Calculated properties

| formula | case | functional | remark | result |
|---|---|---|---|---|
| OH-terminated amorphous HfO₂ (6.7 OH nm⁻²) | reaction O-[C5H13O2Si]* + Ru(EtCp)2 → O-Ru(EtCp)* + [C5H13O2Si]EtCp* (Ru(EtCp)2 = bis(ethylcyclopentadienyl)ruthenium) at a full inhibitor layer of trimethoxy(propyl)silane (bound by Si(nPr)(OMe)3 + H* → SiC5H13O2* + CH4O; 2.5 per nm²), less one molecule per cell,, 1.19 nm² supercell, gas pressure 10 Pa | transition-state theory on HSE06-D3(BJ)//r²SCAN+rVV10 | not checked against measurements; from a constrained structure, not a true saddle; one patch of a glass that a learned potential made; with estimated vibrations | log k (base 10, k in s⁻¹) for the surface reaction from the adsorbed state at 250 °C -46.1 |
| OH-terminated amorphous SiO₂ (4.1 OH nm⁻²) | reaction O-H* + Ta(NMe2)5 → O-Ta(NMe2)4* + HNMe2 (Ta(NMe2)5 = pentakis(dimethylamido)tantalum), 1.45 nm² supercell, gas pressure 10 Pa | transition-state theory on rev-vdW-DF2//r²SCAN+rVV10 | this method missed its lab check on sticking probabilities; a lower path may exist; one patch of a glass that a learned potential made; the slab has a lower form | log k (base 10, k in s⁻¹) for the surface reaction from the adsorbed state at 250 °C 13.0; log10 of the reverse rate constant in s⁻¹ at 250 °C 10.6; log10 of the reactive sticking coefficient at 250 °C 0.0 |
| OH-terminated amorphous Ta₂O₅ (4.7 OH nm⁻²) | reaction [C5H7O2]* + Ru(EtCp)2 → EtCp* + [C5H7O2]Ru(EtCp)* (Ru(EtCp)2 = bis(ethylcyclopentadienyl)ruthenium) at a full inhibitor layer of acetylacetone (enol) (bound by Hacac + OH* → C5H7O2* + H2O; 3.1 per nm²), 1.27 nm² supercell, gas pressure 10 Pa | transition-state theory on optB88-vdW//r²SCAN+rVV10 | not checked against measurements; a higher saddle may lie on the way; crowded by its periodic images; from a constrained structure, not a true saddle; one patch of a glass that a learned potential made; the constraint may raise the top; the slab has a lower form; with estimated vibrations | log k (base 10, k in s⁻¹) for the surface reaction from the adsorbed state at 250 °C -29.4 |
| OH-terminated amorphous TiO₂ (4.1 OH nm⁻²) | reaction O-H* + MoCp2H2 → O-MoH2(C5H5)* + CpH (MoCp2H2 = bis(cyclopentadienyl)dihydridomolybdenum), 1.46 nm² supercell, gas pressure 10 Pa | transition-state theory on rev-vdW-DF2//r²SCAN+rVV10 | this method missed its lab check on sticking probabilities; a lower path may exist; one patch of a glass that a learned potential made; with estimated vibrations | log k (base 10, k in s⁻¹) for the surface reaction from the adsorbed state at 250 °C -1.6 |